Simulation summary

r2SCAN meta-GGA run on amorphous InGaZnO_x (In/Ga/Zn molar ratio 1/2/1), O atom (bonded to 1 In, 1 Ga and 1 Zn at 1.83 to 2.14 Å), pristine structure from quench run 5 (remark: such values missed their lab check; a learned potential made the glass) finished: quadrupole coupling C_Q of ¹⁷O = 2.82 MHz, field-gradient asymmetry η = 0.27
r2SCAN meta-GGA run on amorphous InGaZnO_x (In/Ga/Zn molar ratio 2/1/2), O atom (bonded to 1 In and 3 Zn; 3.32 Å from the defect) at interstitial H (charge +1; as a hydroxyl; nearest metals Zn at 2.4 Å, In at 2.7 Å, In at 2.7 Å, In at 2.8 Å and Zn at 2.9 Å) (remark: such values missed their lab check; a learned potential made the glass) finished: quadrupole coupling C_Q of ¹⁷O = 3.36 MHz, field-gradient asymmetry η = 0.20
G0W0@ωB97X-D3(BJ)//ωB97X-D3(BJ) run on gaseous CuF, name: copper monofluoride (remark: not checked against measurements) finished: binding energy of occupied level 1 (counted from the highest, with levels of like energy grouped) = 10.2 eV, binding energy of occupied level 2 (counted from the highest, with levels of like energy grouped) = 10.7 eV, binding energy of occupied level 3 (counted from the highest, with levels of like energy grouped) = 11.4 eV, binding energy of occupied level 4 (counted from the highest, with levels of like energy grouped) = 12.8 eV, binding energy of occupied level 5 (counted from the highest, with levels of like energy grouped) = 13.4 eV, binding energy of occupied level 6 (counted from the highest, with levels of like energy grouped) = 33.1 eV
harmonic transition-state theory on r2SCAN+rVV10//rev-vdW-DF2 run on surface reaction SiH2Cl2(ads) → SiHCl2(ads) + H(ads) on Ni/Si-terminated NiSi(111) initially covered with CO at 8.6 per nm², supercell area of 1.16 nm² (remark: the same calculation in rev-vdW-DF2 missed its lab check on clean surfaces' barriers; the layer rearranges into a higher form than its reference, and a lower one may exist; the surface itself rearranges; the barrier may be too high, as the path starts above the reactants' lowest state) finished: log10 of the backward rate constant in s⁻¹ (300 °C, per site at unit coverages) = 0.1